CuAu-type copper indium sulfide, In-site Si, 1 out of 8
functional: PBEsol
energy of substitution: 1.07 eV

CaCuO2 in Cmmm, (110) surface, 13.5 Å film
functional: HISS
average DOS within approximately ±0.2 eV of the Fermi level: 0.163 states/eV per atom

Cs3RbBr4F4 in Amm2
functional: PBEsol
static k value: 10.2

PdSnF6 in P-31c, In substituting for Pd, 1 in 6
functional: r²SCAN+rVV10
average DOS within approximately ±0.4 eV of the Fermi level: 0.512 states/eV per atom

monoclinic Rh4VW in P2/m
functional: HISS+SOC
average DOS within approximately ±0.4 eV of the Fermi level: 0.539 states/eV per atom

trigonal C6Si3Ta2Ti in P3m1, C-site N (site 5 of 6), 1 out of 18
functional: r²SCAN+D3(BJ)-ATM
average DOS within approximately ±0.4 eV of the Fermi level: 0.286 states/eV per atom

rhombohedral CaGe2P2 in R-3m, sheet, layer count 2
functional: rVV10
energy of cleavage: 0.71 J/m^2

monoclinic Ag2Pd3Sn(001) slab in P2/m, 6.9 Å thick
functional: rev-vdW-DF2
average DOS within approximately ±0.2 eV of the Fermi level: 0.322 states/eV per atom

hexagonal AlNSc2 in P6_3/mmc
functional: HSE06
average DOS within approximately ±0.4 eV of the Fermi level: 0.413 states/eV per atom

tetragonal Co4Ni4Pt in I4/mmm
functional: PET-OMat-S (machine-learned potential)
lowest ω_opt(Γ) (< 0 if imaginary): 135.0 cm-1

rhombohedral GaInSSe2 in R3m, sheet, layer count 1
functional: r²SCAN+D3(BJ)
energy of cleavage: 0.34 J/m^2

trigonal Ca9O2Sn3 in P-3m1, Ca-site Sr (14-fold site), 1 out of 18
functional: HSE06
calculated largest energy gap near the Fermi level: 0.502 eV
calculated occupied-unoccupied gap: 0.502 eV

monoclinic ordered Ta0.875Nb0.125C in P2/m, neutral vacancy on the Ta sublattice (site 3 of 5), 32-site supercell
functional: r2SCAN
mean radial shift ⟨Δr⟩ of the defect's first neighbours (negative if inward): 0.056 angstrom
largest host-atom relaxation distance: 0.079 angstrom

Pt4Cu5Al in P-1
functional: r2SCAN
unit-cell edge length a: 4.426 angstrom
b: 5.275 angstrom
unit-cell parameter c: 6.131 angstrom
mass density: 14.12 g/cm^3
mean nearest-neighbour distance: 2.554 angstrom
smallest interatomic separation: 2.529 angstrom

YbBi2O4Cl in P4/mmm, neutral Yb vacancy, 32-atom cell
functional: optPBE-vdW
average DOS within approximately ±0.4 eV of the Fermi level: 0.714 states/eV per atom

Nb2Ir2In in P4/mbm, (100) surface, 11.5 Å film
functional: PET-OMat-S (machine-learned potential)
surface energy σ: 2.04 J/m^2

NiAs-type magnesium telluride(11-20) slab, 6.3 Å thick
functional: r2SCAN
E_vac − E_VBM: 5.66 eV

ThCr2Si2-type LaCo2Si2 in I4/mmm, Pt substituting for Co, 1 in 10
functional: r2SCAN
average DOS within approximately ±0.4 eV of the Fermi level: 0.710 states/eV per atom

hexagonal AlCNbZr in P-6m2
functional: r2SCAN
mean atomic volume: 15.8 Å³/atom

tetragonal Au2InPd in I-4m2
functional: PBEsol
average DOS within approximately ±0.2 eV of the Fermi level: 0.391 states/eV per atom
Fermi velocity averaged over the Fermi surface: 8.629 10⁵ m/s
VRH shear modulus G: 27.34 GPa
VRH Young's modulus: 77.47 GPa
elastic stiffness c11: 176.5 GPa
elastic stiffness c12: 143.9 GPa

trigonal Al3NbTi2(11-20) slab in P-3m1, 9.0 Å thick
functional: PBEsol
work function Φ: 4.41 eV

beta-MoGe2 in I4/mmm, Au substituting for Mo, 1 in 16
functional: PBEsol
energy of substitution: 2.39 eV

CoCu5Al in I4mm, (100) surface, 6.5 Å film
functional: r2SCAN
magnetization M: 0.29 μB per atom

monoclinic Al3GaP2Sb2(010) slab in Cm, 10.3 Å thick
functional: HSE06
electron affinity: 4.23 eV

Ti2Sn3S6Se4 in P-1, Cl substituting for S (next to 1 Ti), 1 in 12
functional: r²SCAN+D3(BJ)
energy of substitution: -1.15 eV

cubic AlMgPdPt(110) slab in F-43m, 8.7 Å thick
functional: PBEsol
average DOS within approximately ±0.2 eV of the Fermi level: 0.363 states/eV per atom

trigonal F2O6P2Ti in P-3, sheet, layer count 2
functional: HSEsol
E_vac − E_VBM: 9.64 eV

tetragonal Hf3Mn2Pd(110) slab in P4/mmm, 6.7 Å thick
functional: PBEsol
average DOS within approximately ±0.2 eV of the Fermi level: 1.079 states/eV per atom
electron spin polarization in an energy window around EF: -32.42 %
maximum local spin moment: 1.995 μ_B

rhombohedral perovskite potassium niobate
functional: HSE06
remark: doubtful: two programs disagree under PBEsol
calculated largest energy gap near the Fermi level: 3.816 eV
calculated occupied-unoccupied gap: 3.816 eV

monoclinic Hf2S8SnV in P2/m, sheet, layer count 2
functional: HSE06+D3(BJ)
electron affinity: 6.02 eV

rhombohedral Mo3Ta2 in R-3m, neutral Ta-on-Mo antisite (next to 4 Mo and 4 Ta), 35-site supercell
functional: r2SCAN
average DOS within approximately ±0.4 eV of the Fermi level: 0.500 states/eV per atom

Au8Ga3Sn2 in C2/m
functional: PBEsol
mean atomic volume: 20.1 Å³/atom